HSE06 predicts that Cu on Al's site in chalcopyrite CuAlS2 (space group I-42d) has a (0/-1) defect level above the top of the valence band of 0.58 eV, a (0/-1) defect level below the bottom of the conduction band of 2.57 eV, a (-1/-2) defect level above the top of the valence band of 1.48 eV and a (-1/-2) defect level below the bottom of the conduction band of 1.68 eV. HSE06 gives In on Zn's site in ZnIn2TeSe3 (space group P1) a (+1/0) defect level above the top of the valence band of 1.64 eV and a (+1/0) defect level below the bottom of the conduction band of 0.02 eV. HSE06 predicts that a N-for-O substitution in BaBiSbO$_6$ (space group P$\bar{3}$1c) has a (+3/+2) defect level above the top of the valence band of 0.44 eV, a (+3/+2) defect level below the bottom of the conduction band of 2.92 eV, a (+2/+1) defect level above the top of the valence band of 1.40 eV, a (+2/+1) defect level below the bottom of the conduction band of 1.96 eV, a (+1/0) defect level above the top of the valence band of 1.97 eV and a (+1/0) defect level below the bottom of the conduction band of 1.39 eV. DD-RSH-CAM gives the Se vacancy in NbSeCl$_3$ (space group P2/c) a (0/-1) defect level above the top of the valence band of 2.25 eV and a (0/-1) defect level below the bottom of the conduction band of 0.42 eV. HSE06 gives a native Sn interstitial in beta-SnSe (remark: further charges may be stable; By its imaginary polar vibration the perfect crystal would distort at 0 K, and these numbers are for the undistorted form) a (+2/+1) defect level above the top of the valence band of 0.48 eV, a (+2/+1) defect level below the bottom of the conduction band of 0.00 eV, a (+1/0) defect level above the top of the valence band of 0.48 eV and a (+1/0) defect level below the bottom of the conduction band of 0.00 eV. r2SCAN with HSE06 band edges predicts that a Cr-for-Zn substitution in ordered Cd$_{0.25}$Zn$_{0.75}$S (space group P$\bar{4}$3m) (remark: further charges may be stable) has a (+2/+1) defect level above the top of the valence band of 0.19 eV, a (+2/+1) defect level below the bottom of the conduction band of 2.75 eV, a (+1/0) defect level above the top of the valence band of 1.15 eV, a (+1/0) defect level below the bottom of the conduction band of 1.79 eV, a (0/-1) defect level above the top of the valence band of 2.58 eV and a (0/-1) defect level below the bottom of the conduction band of 0.36 eV. HSE06 predicts that interstitial Zn in Cd2ZnO3 (space group Imm2) (remark: further charges may be stable) has a (+2/+1) defect level above the top of the valence band of 1.22 eV, a (+2/+1) defect level below the bottom of the conduction band of 0.04 eV, a (+1/0) defect level above the top of the valence band of 1.25 eV and a (+1/0) defect level below the bottom of the conduction band of 0.01 eV. HSE06 gives P on Ge's site next to a vacancy of O in alpha-quartz GeO2 (space group P3121) (remark: P_Ge–v_O(+3) has rearranged away from the named sites; P_Ge–v_O(+3) may not be converged) a (+3/+1) defect level above the top of the valence band of 2.54 eV and a (+3/+1) defect level below the bottom of the conduction band of 2.93 eV. PBE0 predicts that a S-for-O substitution in baddeleyite-type HfO$_2$ (remark: the host may rearrange around S_O(+6); S_O(+6) may not be converged) has a (+6/+4) defect level above the top of the valence band of 1.39 eV. r2SCAN with HSE06 band edges gives a Li-for-Be substitution in MgBe$_2$S$_3$ (space group Cc) (at (0.5, 0.24, 0.99), Wyckoff 4a) (remark: further charges may be stable) a (0/-1) defect level above the top of the valence band of 0.93 eV and a (0/-1) defect level below the bottom of the conduction band of 3.19 eV. DD-RSH-CAM predicts that the H interstitial in ordered Hg$_{0.5}$Zn$_{0.5}$Te (space group P$\bar{4}$m2) has a (+1/-1) defect level above the top of the valence band of 1.10 eV and a (+1/-1) defect level below the bottom of the conduction band of 0.16 eV. DD-RSH-CAM gives In on N's site in Mg2InPN4 (space group Pmn21) (site 4b at 0.21 0.82 0.1) (remark: further charges may be stable) a (+1/0) defect level above the top of the valence band of 2.89 eV, a (+1/0) defect level below the bottom of the conduction band of 1.01 eV, a (0/-1) defect level above the top of the valence band of 3.61 eV and a (0/-1) defect level below the bottom of the conduction band of 0.30 eV. r2SCAN with HSE06 band edges gives the Ag interstitial in C (space group Fd$\bar{3}$m) a (+1/0) defect level above the top of the valence band of 2.62 eV and a (+1/0) defect level below the bottom of the conduction band of 2.69 eV. HSE06 gives a Mo-on-In antisite in Bi$_3$InMo$_2$O$_{12}$ (space group C2/c) a (+3/+2) defect level above the top of the valence band of 2.20 eV, a (+3/+2) defect level below the bottom of the conduction band of 1.75 eV, a (+2/+1) defect level above the top of the valence band of 2.42 eV, a (+2/+1) defect level below the bottom of the conduction band of 1.53 eV, a (+1/0) defect level above the top of the valence band of 3.02 eV and a (+1/0) defect level below the bottom of the conduction band of 0.93 eV. r2SCAN+rVV10 with HSE06 band edges predicts that P on Si's site in SiSeS (space group P21/c) has a (+1/0) defect level above the top of the valence band of 1.92 eV, a (+1/0) defect level below the bottom of the conduction band of 1.78 eV, a (0/-1) defect level above the top of the valence band of 2.05 eV and a (0/-1) defect level below the bottom of the conduction band of 1.64 eV. HSE06 predicts that a Zr-on-Sr antisite in Sr$_6$ZrO$_8$ (space group Fm$\bar{3}$m) (remark: further charges may be stable) has a (+2/+1) defect level above the top of the valence band of 4.54 eV and a (+2/+1) defect level below the bottom of the conduction band of 0.76 eV.